Task: estimate the r2SCAN result for C14 Ta$_{2}$Ni$_{3}$Si.
Answer: enthalpy of formation -0.5 eV/atom

Task: estimate the PBE result for MgAg$_{3}$Ga$_{2}$ (P$\bar{3}$m1).
Answer: enthalpy of formation -0.1 eV/atom

Experimentally, Na2SnO3 (phase not stated) has a formation enthalpy of -276 kcal/mol (298 K).
Q: What does PBE give for Na$_{2}$SnO$_{3}$ (C2/m)?
A: The enthalpy of formation is -1.7 eV/atom.

Task: estimate the r2SCAN+U result for NaMgMoF$_{6}$ (P4$_{2}$nm).
Answer: enthalpy of formation -3.2 eV/atom

Task: estimate the HSEsol result for CsAgMgSe$_{2}$ (I$\bar{4}$m2).
Answer: enthalpy of formation -1.1 eV/atom

Task: estimate the r2SCAN result for Ba3Sn2O5(OH)4 (C2/m).
Answer: enthalpy of formation -2.0 eV/atom

Q: What does r2SCANh give for scheelite-type NaBiMo$_{2}$O$_{8}$ (I$\bar{4}$)?
A: The enthalpy of formation is -2.0 eV/atom.

Q: What does r2SCAN+rVV10 give for RbPbBr$_{3}$ (Cmcm)?
A: The enthalpy of formation is -1.4 eV/atom.

Q: What does r2SCAN give for LiSr$_{5}$Si$_{2}$Bi (Imm2)?
A: The enthalpy of formation is -0.6 eV/atom.

Task: estimate the PBEsol result for CaFe$_{2}$P$_{2}$ (I4/mmm).
Answer: enthalpy of formation -1.0 eV/atom

Q: What does r2SCAN give for InMo$_{6}$S$_{8}$ Chevrel phase?
A: The enthalpy of formation is -0.8 eV/atom.

Task: estimate the PBE+U result for FeSbO$_{4}$ (Cm).
Answer: enthalpy of formation -1.7 eV/atom

Q: What does r2SCAN give for AlB$_{12}$C$_{2}$ (Cm)?
A: The enthalpy of formation is -0.1 eV/atom.

Q: What does r2SCAN give for NaFeZr$_{2}$F$_{11}$ (C2/m)?
A: The enthalpy of formation is -3.6 eV/atom.

Task: estimate the r2SCAN result for Li$_{2}$MgCoN$_{2}$ (I$\bar{4}$2d).
Answer: enthalpy of formation -0.4 eV/atom

Q: What does r2SCAN+rVV10 give for K$_{2}$PdBr$_{3}$Cl (Amm2)?
A: The enthalpy of formation is -1.4 eV/atom.

Q: What does r2SCAN give for Y2Cu2CdTe5 (R3m)?
A: The enthalpy of formation is -0.9 eV/atom.

Task: estimate the r2SCAN result for K$_{3}$Al$_{2}$H$_{9}$ (P$\bar{3}$m1).
Answer: enthalpy of formation -0.3 eV/atom

Task: estimate the r2SCAN result for Nd2Cu2Cd (Cmmm).
Answer: enthalpy of formation -0.3 eV/atom

Task: estimate the r2SCAN+rVV10 result for Tl$_{3}$Cu$_{2}$O$_{4}$Br (P4/mmm).
Answer: enthalpy of formation -0.8 eV/atom

Task: estimate the r2SCAN result for Th$_{6}$ZrAu$_{3}$ (P6$_{3}$mc) (no spin).
Answer: enthalpy of formation -0.4 eV/atom

Task: estimate the r2SCAN result for Li$_{2}$InAlSn$_{2}$ (P$\bar{4}$m2).
Answer: enthalpy of formation -0.3 eV/atom

Q: What does r2SCAN give for CsRu$_{2}$O$_{5}$(OH) (Cc)?
A: The enthalpy of formation is -1.3 eV/atom.

Task: estimate the r2SCAN result for U$_{9}$B$_{2}$N$_{9}$ (P3m1).
Answer: enthalpy of formation -1.3 eV/atom